| Formula | Space group | Theory | Result |
|---|---|---|---|
| Ag₄Au₄Ge | No. 139 | r²SCAN | mean Bader atomic volume of silver 16.0 Å^3; mean Bader atomic volume of gold 19.1 Å^3; mean Bader atomic volume of germanium 16.5 Å^3 |
| Zr₄O | No. 64 | r²SCAN | perceptual lightness L* 80; redness (a*) -1; colour coordinate b* 3; colour coordinate C* (CIELAB) 3 |
| LaAlTe₃ | No. 12 | r²SCAN+rVV10 | elastic stiffness C11 67.0 GPa; elastic stiffness C12 28.1 GPa; elastic stiffness C13 35.4 GPa; elastic stiffness C22 80.0 GPa; elastic stiffness C23 34.7 GPa; elastic stiffness C33 58.1 GPa |
| K₂TlNi₃F₁₂ | No. 166 | r²SCAN+U | current spin polarisation P 100 % |